Computed values

[r2SCAN] a-In–Ga–Zn–O with cation ratio In:Ga:Zn = 1:2:1, O atom (bonded to 2 In, 1 Ga and 1 Zn; 2.91 Å from the defect) at an O vacancy holding one H (charge -1; as H on metal; the missing O was bonded to 1 In and 2 Zn; nearest metals Zn at 1.7 Å, Zn at 1.9 Å, In at 2.3 Å, Ga at 3.3 Å and Ga at 3.7 Å) (remark: such values missed their lab check; a learned potential made the glass; metals trap two of the electrons, and in HSE06 such forms are almost never as stable as charge +1): ¹⁷O C_Q = 1.90 MHz, asymmetry parameter of the nuclear quadrupole interaction = 0.68
[HSE06 on r2SCAN geometries] amorphous Ga2O3, O atom (bonded to 2 Ga; to 3 Ga without the defect; 2.95 Å from the defect) at an O vacancy holding two H (charge +2; as one H on metal and a hydroxyl; the missing O was bonded to 3 Ga; nearest metals Ga at 1.7 Å, Ga at 2.1 Å, Ga at 2.9 Å, Ga at 3.3 Å and Ga at 3.4 Å) (remark: such values missed their lab check; a learned potential made the glass): ¹⁷O C_Q = 5.71 MHz